Ni5GeS2 (I4/mmm), two-dimensional crystal, 2-layer-thick film | HSE06 | calculated bandgap energy: 0.0 eV
TiPt3Se8 (P-3m1), Se_Pt× defect (site 2 of 2), 36 atoms per supercell, pure elements as reference | SevenNet-0 (machine-learned potential) (remark: doubtful: it includes the strain energy of another functional's geometry) | E_form: 1.9 eV
Sb2SSeTe (P21/m) | HSE03 | calculated bandgap energy: 0.4 eV
MgAgCl3 (10-10) (P-31m), t_film = 5.7 Å | LDA | VBM depth below vacuum: 7.3 eV
RbSr2BiO5 (Immm) | PBEsol | me*: 0.54 m₀
CuAsF5 (C2/c), O_F defect (next to 1 As), 1/20 substitution | rVV10 (remark: not the ground state) | calculated widest gap in the density of states around EF: 2.674 eV | calculated highest occupied to lowest unoccupied eigenvalue gap: 0.294 eV
Hf6FeGe2 (P31m) | r2SCAN+SOC | DOS near EF (about ±0.4 eV): 0.911 states/eV per atom
Mg4Pt3 (R-3m), Au substituting for Pt (14-fold site), 1 in 12 | PBEsol | ΔE_sub: 0.3 eV